DFT results

r²SCAN gives a substitutional antimony impurity at the silicon site (Sb_Si) in amorphous Zr0.1667Si0.1667O0.6667 (site average, Fermi energy at the valence band edge, μ_Sb from rhombohedral Sb, μ_Si from elemental Si) (remark: the same calculation in HSE06 failed its lab check; a learned potential made the glass) a ΔE_f (charge state +1) of 3.81 eV, a ΔE_f (charge state 0) of 6.08 eV and a ΔE_f (charge state -1) of 7.49 eV.
r²SCAN gives a substitutional beryllium impurity at the tantalum site (Be_Ta) in amorphous Ta0.2857O0.7143 (site-averaged, E_F at VBM, referenced to hcp Be and bcc Ta) (remark: the same calculation in HSE06 failed its lab check; a learned potential made the glass) a ΔE_f (charge state -1) of 7.72 eV, a ΔE_f (charge state -2) of 9.46 eV and a ΔE_f (charge state -3) of 10.24 eV.
r²SCAN predicts that a substitutional indium impurity at the aluminum site (In_Al) in amorphous Al0.25Hf0.125O0.625 (site average, E_F = 0 at the valence band edge, reference phases: In (tetragonal), Al (fcc)) (remark: the same calculation in HSE06 failed its lab check; a learned potential made the glass) has a ΔE_f (charge state +1) of 4.21 eV, a ΔE_f (charge state 0) of 4.41 eV, a ΔE_f (charge state -1) of 8.58 eV and a ΔE_f (charge state -2) of 11.76 eV.
r²SCAN predicts that Ag on Al's site in amorphous Al2O3 (mean over sites, Fermi level at the valence band's top, against fcc Ag and fcc Al) (remark: the same calculation in HSE06 failed its lab check; a learned potential made the glass) has a ΔE_f (charge state +1) of 8.67 eV, a ΔE_f (charge state 0) of 8.79 eV, a ΔE_f (charge state -1) of 10.08 eV and a ΔE_f (charge state -2) of 11.77 eV.
r²SCAN predicts that an iron interstitial defect (Fe_i) in amorphous Hf0.3333O0.6667 (site-averaged value, E_F = E_v, μ(Fe) = E(bcc Fe) per atom) (remark: the same calculation in HSE06 failed its lab check; a learned potential made the glass) has a ΔE_f (charge state +4) of -5.18 eV, a ΔE_f (charge state +3) of -5.09 eV, a ΔE_f (charge state +2) of -3.67 eV, a ΔE_f (charge state +1) of -0.75 eV and a ΔE_f (charge state 0) of 3.00 eV.
r²SCAN predicts that a substitutional titanium impurity at the gallium site (Ti_Ga) in amorphous Ga0.4O0.6 (mean over sites, E_F = E_V, reference phases ω-Ti and α-Ga) (remark: the same calculation in HSE06 failed its lab check; a learned potential made the glass) has a ΔE_f (charge state +1) of -5.36 eV.
HSE gives a chlorine interstitial defect (Cl_i) in amorphous Hf0.1818Si0.1818N0.1818O0.4545 (avg. over sites, E_F = 0 at the VBM, Cl2 molecule reference) (remark: this method failed its lab check in oxides; a learned potential made the glass) a ΔE_f (charge state +1) of -0.61 eV, a ΔE_f (charge state 0) of 0.82 eV and a ΔE_f (charge state -1) of 2.03 eV.
r²SCAN predicts that a substitutional molybdenum impurity at the silicon site (Mo_Si) in amorphous Si0.4N0.4O0.2 (site-averaged value, E_F = E_v, elemental references Mo (bcc, A2) and Si) (remark: the same calculation in HSE06 failed its lab check in oxides; a learned potential made the glass) has a ΔE_f (charge state +2) of 3.65 eV, a ΔE_f (charge state +1) of 3.43 eV, a ΔE_f (charge state 0) of 4.52 eV and a ΔE_f (charge state -1) of 7.17 eV.